DFT results

formula  system  functional  remark  initial-state In 1s core-level binding energy shift relative to the In average in the defect-free film [eV]  In 1s binding energy shift in the initial-state approximation, relative to the same atom without the defect [eV]
low-density a-InGaZnO4 model with ρ = 4.75 g·cm⁻³  In atom (bonded to 5 O; 2.75 Å from the defect) at an O vacancy (charge +2; the missing O was bonded to 3 In; nearest metals In at 2.3 Å, In at 2.5 Å, In at 2.7 Å, Ga at 3.2 Å and Ga at 3.6 Å)  r²SCAN  not checked against measurements; a learned potential made the glass; without the cell's charged background, about 0.2 eV higher per unit of positive charge; with the core hole its sign may differ  0.84  0.68